DFT results

Bi$_{2}$Sr$_{2}$O$_{5}$ (space group Pnma), calculated at 300 K by r2SCAN → frequency at 50% cumulative lattice thermal conductivity 35 1/cm, frequency at 90% cumulative lattice thermal conductivity 102 1/cm
Hf$_{2}$La$_{2}$O$_{5}$Se$_{2}$ (space group I4/mmm), calculated at 600 K by r2SCAN → median group velocity of heat-carrying phonons along the direction of lowest thermal conductivity 1.9 km/s, median τ$_{ph}$ (heat carriers, lowest-κ direction) 20 ps
NbFeMn$_{2}$O$_{6}$ (space group R3) by r²SCAN+U and HSE06 (remark: signs depend on the cell's orientation) → piezoelectric coefficient e11 -0.10 C/m², piezoelectric coefficient e14 0.23 C/m², piezoelectric coefficient e15 1.42 C/m², piezoelectric coefficient e22 0.76 C/m², piezoelectric coefficient e31 0.97 C/m², piezoelectric coefficient e33 2.66 C/m²
ZnSr$_{2}$As$_{2}$ (space group Cmc2$_{1}$), holes by HSE06 + SOC → thermopower S with 1e+18 carriers/cm³ at 900 K 600 μV/K, thermopower S with 1e+19 carriers/cm³ at 900 K 406 μV/K, thermopower S with 1e+20 carriers/cm³ at 900 K 225 μV/K, thermopower S with 1e+21 carriers/cm³ at 900 K 92 μV/K